Computed values

gas-phase reaction Zn(C2H5)(hfac) → Zn(C2H5) + hfac, hfac: hexafluoroacetylacetonate by a collision-limit estimate on PBE0-D3(BJ) with Lindemann falloff (remark: not checked against measurements) => upper-limit log10 k (k in s⁻¹) at 300 °C with 100 Pa of N2 as bath gas -17.8
the gas-phase reaction Nb(N(CH3)2)5 → Nb(N(CH3)2)4 + N(CH3)2 by a collision-limit estimate on r²SCAN-D4//PBE0-D3(BJ) with Lindemann falloff (remark: not checked against measurements) => upper-limit log10 k (k in s⁻¹) at 300 °C with 100 Pa of N2 as bath gas 1.3
gas-phase reaction MoOF2 → MoOF + F by a collision-limit estimate on ωB97M(2)//PBE0-D3(BJ) with Lindemann falloff (remark: not checked against measurements) => upper-limit log10 k (k in s⁻¹) at 300 °C with 100 Pa of N2 as bath gas -34.8
gas-phase reaction AlH2Br → AlH2 + Br by a collision-limit estimate on r²SCAN-D4//PBE0-D3(BJ) with Lindemann falloff (remark: not checked against measurements) => upper-limit log10 k (k in s⁻¹) at 300 °C with 100 Pa of N2 as bath gas -26.2
gas-phase reaction AlH2(iPr-amd) → AlH2(CH3) + CH3CH(CH3)NCNCH(CH3)CH3, iPr-amd: N,N'-diisopropylacetamidinate by transition-state theory on ωB97M(2)//PBE0-D3(BJ) with Lindemann falloff (remark: the same calculation in ωB97M-V missed its lab check on main-group rates; the saddle lies below the separated products; a bond opens before this saddle, over an unknown barrier) => upper-limit log10 k (k in s⁻¹) at 300 °C with 100 Pa of N2 as bath gas -9.7
gas-phase reaction Sc(N(CH3)2)3 → Sc(CH3NCH2)(N(CH3)2) + HN(CH3)2 by transition-state theory on PBE0-D3(BJ) with Lindemann falloff (remark: the same calculation in ωB97M-V missed its lab check on main-group rates; the saddle lies below the separated products) => upper-limit log10 k (k in s⁻¹) at 300 °C with 100 Pa of N2 as bath gas -3.2
gas-phase reaction CH3OH → CH3 + OH by a collision-limit estimate on ωB97M(2)//PBE0-D3(BJ) with Lindemann falloff (remark: not checked against measurements) => upper-limit log10 k (k in s⁻¹) at 300 °C with 100 Pa of N2 as bath gas -20.3
gas-phase reaction Cu(dmap)2 → Cu(CH3N(CH3)CH2CHO)(dmap) + CH3, dmap: 1-dimethylamino-2-propoxide by a collision-limit estimate on PBE0-D3(BJ) with Lindemann falloff (remark: not checked against measurements; a species has a lower, rearranged form) => upper-limit log10 k (k in s⁻¹) at 300 °C with 100 Pa of N2 as bath gas -6.2
the gas-phase reaction CH3N(CH3)CHCH2 → CH3N(CH2)CHCH2 + H by a collision-limit estimate on r²SCAN-D4//PBE0-D3(BJ) with Lindemann falloff (remark: not checked against measurements) => upper-limit log10 k (k in s⁻¹) at 300 °C with 100 Pa of N2 as bath gas -15.6
gas-phase reaction Al(CH3CH(CH3)O)(N(CH3)2)2 → Al(CH3CH(CH3)O)(N(CH3)2) + N(CH3)2 by a collision-limit estimate on ωB97M-V//PBE0-D3(BJ) with Lindemann falloff (remark: not checked against measurements) => upper-limit log10 k (k in s⁻¹) at 300 °C with 100 Pa of N2 as bath gas -15.5
the gas-phase reaction CF3CHCHC(CF3)O → CF3CHCHCO + CF3 by a collision-limit estimate on PBE0-D3(BJ) with Lindemann falloff (remark: not checked against measurements) => upper-limit log10 k (k in s⁻¹) at 300 °C with 100 Pa of N2 as bath gas -7.1
gas-phase reaction HCOOH → HCO + OH by a collision-limit estimate on CCSD(T)//PBE0-D3(BJ) with Lindemann falloff (remark: not checked against measurements) => upper-limit log10 k (k in s⁻¹) at 300 °C with 100 Pa of N2 as bath gas -26.8
gas-phase reaction cyclo[CH(CH2CH3)CH2CH2CH2CH2CH2] → cyclo[CH2CH2CH2CH2CH2CH] + C2H5 by a collision-limit estimate on r²SCAN-D4//PBE0-D3(BJ) with Lindemann falloff (remark: not checked against measurements) => upper-limit log10 k (k in s⁻¹) at 300 °C with 100 Pa of N2 as bath gas -8.6
gas-phase reaction NbI4 → NbI3 + I by a collision-limit estimate on CCSD(T)//PBE0-D3(BJ) with Lindemann falloff (remark: not checked against measurements) => upper-limit log10 k (k in s⁻¹) at 300 °C with 100 Pa of N2 as bath gas -9.0
the gas-phase reaction Al(acac)(CH3)2 → Al(CH3)2 + acac, acac: acetylacetonate by a collision-limit estimate on ωB97M-V//PBE0-D3(BJ) with Lindemann falloff (remark: not checked against measurements) => upper-limit log10 k (k in s⁻¹) at 300 °C with 100 Pa of N2 as bath gas -32.1
gas-phase reaction Al(CH3O)Cl2 → Al(CH3O)Cl + Cl by a collision-limit estimate on ωB97M(2)//PBE0-D3(BJ) with Lindemann falloff (remark: not checked against measurements) => upper-limit log10 k (k in s⁻¹) at 300 °C with 100 Pa of N2 as bath gas -27.3
gas-phase reaction Co(Me-amd)2 → Co(Me-amd) + Me-amd, Me-amd: N,N'-dimethylacetamidinate by a collision-limit estimate on ωB97M(2)//PBE0-D3(BJ) with Lindemann falloff (remark: not checked against measurements; a ground state's spin is unsure) => upper-limit log10 k (k in s⁻¹) at 300 °C with 100 Pa of N2 as bath gas -16.0
the gas-phase reaction Al(CH3CH(CH2)CH3)2Cp → Al(CH3CH(CH2)CH3)Cp + CH3CH(CH2)CH3 by a collision-limit estimate on r²SCAN-D4//PBE0-D3(BJ) with Lindemann falloff (remark: not checked against measurements) => upper-limit log10 k (k in s⁻¹) at 300 °C with 100 Pa of N2 as bath gas -4.9
the gas-phase reaction Al(CH3CH(CH2)CH3)2(EtCp) → Al(CH3CH(CH2)CH3)2 + EtCp by a collision-limit estimate on ωB97M(2)//PBE0-D3(BJ) with Lindemann falloff (remark: not checked against measurements) => upper-limit log10 k (k in s⁻¹) at 300 °C with 100 Pa of N2 as bath gas -10.4
gas-phase reaction SiCl3N(C(CH3)(NCH3))(CH3) → SiCl3N(C(CH3)(N))(CH3) + CH3 by a collision-limit estimate on PBE0-D3(BJ) with Lindemann falloff (remark: not checked against measurements) => upper-limit log10 k (k in s⁻¹) at 300 °C with 100 Pa of N2 as bath gas -13.4
gas-phase reaction CH3CH(CH3)NHCCH → CH3CHCH3 + CHCNH by a collision-limit estimate on CCSD(T)//PBE0-D3(BJ) with Lindemann falloff (remark: not checked against measurements) => upper-limit log10 k (k in s⁻¹) at 300 °C with 100 Pa of N2 as bath gas -6.5
gas-phase reaction Sc(MeCp)3 → Sc(cyclo[C(CH2)CHCHCHCH])(MeCp) + MeCpH, MeCpH: 1-methylcyclopentadiene by transition-state theory on PBE0-D3(BJ) with Lindemann falloff (remark: the same calculation in ωB97M-V missed its lab check on main-group rates; the saddle lies below the separated products; a bond opens before this saddle, over an unknown barrier) => upper-limit log10 k (k in s⁻¹) at 300 °C with 100 Pa of N2 as bath gas -2.8
the gas-phase reaction Rh(cod)Cp → Rh(cod) + Cp, cod: 1,5-cyclooctadiene by a collision-limit estimate on CCSD(T)//PBE0-D3(BJ) with Lindemann falloff (remark: not checked against measurements) => upper-limit log10 k (k in s⁻¹) at 300 °C with 100 Pa of N2 as bath gas -17.4
gas-phase reaction RuOF → RuO + F by a collision-limit estimate on PBE0-D3(BJ) with Lindemann falloff (remark: not checked against measurements; a ground state's spin is unsure; spin-orbit coupling is treated only roughly; the products need a change of spin) => upper-limit log10 k (k in s⁻¹) at 300 °C with 100 Pa of N2 as bath gas -29.4